First-principles data

Calculations on the (311) surface of purple plague (Al₂Au) (Fm3̄m, no. 225) (9.1-Å-thick slab) with r2SCAN yield a nearest-neighbor distance averaged over all atoms of 2.566 Å, a film thickness (nucleus to nucleus) of 7.944 Å and a smallest interatomic separation of 2.536 Å. Calculations on the (100) surface of CsGdTe₄ (P4/nbm, no. 125) (6.8-Å-thick slab) with PBEsol yield a VBM depth below vacuum of 4.7 eV. Calculations on the (100) surface of CrN₂Nb₂Ta (P4/nmm, no. 129) (4.6-Å-thick slab) with MACE-MPA-0 (machine-learned potential) yield a surface energy γ of 2.4 J m⁻². Calculations on Va_{Mg}⁰ in Ba₂MgO₆Se (Fm3̄m, no. 225) (40 atoms per supercell) with PBEsol (remark: doubtful: the moment doesn't fit the electron count, so bands are partly filled on this k-mesh) yield a total spin magnetic moment of the cell of 0.667 μ_B and a maximum site-projected spin moment of 0.040 μ_B. Calculations on Hg_{Zn} in Ba₂Bi₂Zn (C2/c, no. 15) (1 of 6 replaced) with PET-OMat-S (machine-learned potential) yield a substitutional energy of 0.2 eV. With optB88-vdW, we obtain for the (10-10) surface of Y4PdAg2Ga (R-3m) (7.2 Å film) a N(E) within ~0.2 eV of E_F of 0.761 states/eV per atom. Calculations on the (101̄0) surface of Ca₃In₃PdSn₂ (P6̄2m, no. 189) (13.1-Å-thick slab) with HSE03 (remark: doubtful) yield a N(E) within ~0.2 eV of E_F of 0.440 states/eV per atom. With PBEsol, we obtain for Mg_{Si} in orthorhombic BeN₂Si (1 of 16 replaced) (remark: doubtful: the cell isn't fully relaxed) a total spin magnetic moment of the cell of 2 μ_B and a maximum site-projected spin moment of 0.240 μ_B. With r2SCAN+D4, we obtain for I substituting for Br (site 2 of 2) in Cs4HClBr2 (P2/m) (1 in 8) a substitutional energy of 0.5 eV. Calculations on the (100) surface of Ge₂Hf₂Ru (P4/mbm, no. 127) (12.8-Å-thick slab) with r2SCAN yield a vacuum work function of 4.1 eV. Calculations on Cd_{Pd} in Pd₂Si₂U (Fmmm, no. 69) (1 of 12 replaced) with PBEsol yield a lattice constant a of 5.684 Å, a b-axis length of 5.675 Å, a unit-cell edge length c of 10.30 Å, a doped-site bond distance d_avg, averaged over the 4 nearest neighbours of 2.575 Å and a relative variation of the volume per atom of 1.375 %. Calculations on Au₅Mg₃PdZn₃ (Imm2, no. 44) with r2SCAN yield a calculated band gap of 0.0 eV.